Computed values

CaCuSn (space group Pnma, #62), lead on the tin site, substituted fraction x = 1/8 by hybrid DFT (HSE06) -> D(E) averaged from about 0.4 eV below to about 0.4 eV above EF 0.345 states/eV per atom
Pd7SnP2 (space group Fmmm) by DFT-PBEsol -> D(E) averaged from about 0.4 eV below to about 0.4 eV above EF 0.429 states/eV per atom